ωB97M-V//ωB97X-D3(BJ) gives the process e⁻ + TiCl₂(NH₂)₂ → TiCl₂(NH₂) + NH₂⁻ (dissociative attachment, gas phase) (remark: not checked against measurements) a thermodynamic threshold energy at 0 K of 2.60 eV.

PBE0-D3(BJ)//ωB97X-D3(BJ) gives the gas-phase ion-pair formation e⁻ + W(O)Me → WO⁺ + CH3⁻ + e⁻ (remark: not checked against measurements) a thermodynamic threshold energy at 0 K of 10.73 eV.

ωB97M-V//ωB97X-D3(BJ) gives the process ZrClI(g) + e⁻ → ZrI(g) + Cl⁺(g) + 2e⁻ (remark: not checked against measurements; a ground state's spin is unsure) a thermodynamic threshold energy at 0 K of 18.32 eV.

r2SCAN-D4//ωB97X-D3(BJ) gives the gas-phase dissociative electron attachment e⁻ + RuOCl4 → RuCl4⁻ + O (remark: not checked against measurements) a thermodynamic threshold energy at 0 K of -0.37 eV.

r2SCAN-D4//ωB97X-D3(BJ) gives dissociative ionization of gas-phase MoClBr by electron impact to give MoCl⁺ + Br + 2e⁻ (remark: not checked against measurements) a thermodynamic threshold energy at 0 K of 11.70 eV.

CCSD(T)//ωB97X-D3(BJ) gives the process NiHCl(g) + e⁻ → NiH(g) + Cl⁺(g) + 2e⁻ (remark: not checked against measurements) a thermodynamic threshold energy at 0 K of 16.28 eV.

PBE0-D3(BJ)//ωB97X-D3(BJ) predicts that the N₂⁺ + NH⁻ channel in the electron-impact ion-pair dissociation of gas-phase HN₃ (parent molecule: hydrazoic acid) (remark: not checked against measurements) has a thermodynamic threshold energy at 0 K of 16.50 eV.

ωB97M-V//ωB97X-D3(BJ) gives the polar dissociation of an isolated FeCl₂(CO)₂ molecule to FeCl₂(CO)⁻ and CO⁺ by electron impact (remark: not checked against measurements) a thermodynamic threshold energy at 0 K of 12.45 eV.